HSE gives the (100) surface of NpAs2 [P4/nmm] (3.9 Å film) a D(E) averaged from about 0.2 eV below to about 0.2 eV above EF of 0.332 states/eV per atom, a spin polarization near the Fermi level of -28.54 % and a largest local magnetic moment (spin contribution) of 3.337 μ_B.

DFT-LDA gives a (112̄0)-oriented Cd₃Mg₂Se₃Te₂ surface [R3m] (8.8 Å thin film) an EA of 4.32 eV.

HSE predicts that In₃MgLa₃Sr [R3m] (remark: doubtful: it includes the strain energy of another functional's geometry) has an energy of mixing ΔE_mix (reference states: La₄MgIn₃ and Sr₄MgIn₃, both in space group R3̄m) of 0.419 meV per atom.

r²SCAN gives V_H⁰ in kieserite-type H₂MnSeO₅ (periodic cell with 36 atoms) (remark: not the ground state) a M_tot per cell of 19 μ_B and a largest local magnetic moment (spin contribution) of 4.349 μ_B.

r²SCAN gives Pt_Fe in FeMn₃B₄ [Pm] (site fraction 1/4) (remark: doubtful) a substitution energy of 1.39 eV.

GGA-PBEsol gives the (100) surface of TaNb2Ge2 [P4/mbm] (6.8 Å film) a specific surface energy of 2.40 J/m2.

N12 predicts that PdLa₂Ge₂ [C2/m] has a D(E) averaged from about 0.4 eV below to about 0.4 eV above EF of 0.692 states/eV per atom.

HSE predicts that Ti2PtSi2 [P4/mbm] has a C33 of 226.4 GPa, a C44 of 123.7 GPa, a ν_VRH of 0.265, a longitudinal acoustic velocity (polycrystalline average) of 6.435 km/s, an aggregate shear-wave velocity VS of 3.639 km/s and a Debye temperature from elastic constants of 493.8 K.